DFT results

## Zr2CSi [Pmm2]
LDA results
remark: doubtful: it includes the strain energy of another functional's geometry
E_form: -0.34 eV/atom

## Pt12ZnAl3 [P4/mmm]
PBE results
E_form: -0.60 eV/atom

## Ga2AlBN4 [Pmm2]
rVV10 results
E_form: -0.32 eV/atom

## Hf2Co2Ga [P4/mbm]
PBE results
E_form: -0.43 eV/atom

## ZrW2MoN4 [P3m1]
PET-OMat-S (machine-learned potential) results
E_form: -0.58 eV/atom

## WTaGe2Si2 [P4mm]
LAK results
remark: doubtful: it includes the strain energy of another functional's geometry
E_form: -0.05 eV/atom

## wurtzite AlSb [P63mc]
PET-OMat-S (machine-learned potential) results
E_form: -0.14 eV/atom
experiment: AlSb (zincblende, F-43m): formation enthalpy -50.4 kJ/mol (298.15 K)

## SrCaZrTiO6 [P-42_1m]
r2SCAN results
E_form: -3.49 eV/atom

## Na2VOsO6 [R-3]
PBE results
remark: doubtful: it includes the strain energy of another functional's geometry
E_form: -1.72 eV/atom

## Hf3Ta2S6Se4 [P3m1]
LDA results
remark: doubtful: it includes the strain energy of another functional's geometry
E_form: -1.32 eV/atom

## Cd4SSeTe2 [Pmm2]
PBE results
E_form: -0.36 eV/atom

## Hg2FI [I4mm]
r2SCAN results
E_form: -0.79 eV/atom

## CuZnO2 [F-43m]
r2SCAN results
remark: doubtful: it includes the strain energy of another functional's geometry
E_form: -1.06 eV/atom

## SnMgO2 [P4mm]
rev-vdW-DF2 results
E_form: -1.93 eV/atom

## Ta4CN3 [Cmmm]
PBE results
E_form: -0.84 eV/atom

## InBN2 [R3m]
revPBE results
remark: doubtful: it includes the strain energy of another functional's geometry
E_form: 0.33 eV/atom

## ZrNb4N5 [I4/mmm]
PBE results
remark: doubtful: it includes the strain energy of another functional's geometry
E_form: -1.15 eV/atom

## Cd2STe [P4/mmm]
PET-OMat-S (machine-learned potential) results
E_form: -0.31 eV/atom

## InGa3Al2P6 [P-4m2]
PET-OMAD-S (machine-learned potential) results
E_form: -0.41 eV/atom

## TiNi2Au [Fm-3m]
PET-OMat-S (machine-learned potential) results
E_form: -0.32 eV/atom

## HoCo4Sb12 [Im-3]
PBE results
E_form: -0.22 eV/atom

## CSi9 [R3m]
MACE-MPA-0 (machine-learned potential) results
E_form: 0.18 eV/atom

## Hf4CN3 [C2/m], C2/m configuration, 46% heteroatomic pairs
AM05 results
remark: doubtful: it includes the strain energy of another functional's geometry
E_form: -1.67 eV/atom

## AgBiSbI [R3m]
LDA results
E_form: -0.19 eV/atom